Simulation summary

YLuW$_{2}$N$_{6}$ in C2/c by HSE06 -> mean interatomic distance between yttrium and its 6 nearest neighbouring atoms 2.372 Å, mean interatomic distance between lutetium and its 6 nearest neighbouring atoms 2.374 Å
CaYLuO$_{4}$ in Cmc2$_{1}$ by r2SCAN -> mean interatomic distance between yttrium and its 6 nearest neighbouring atoms 2.285 Å
Bi$_{4}$Y$_{3}$InO$_{12}$ in P1 by r2SCAN -> mean interatomic distance between yttrium and its 6 nearest neighbouring atoms 2.280 Å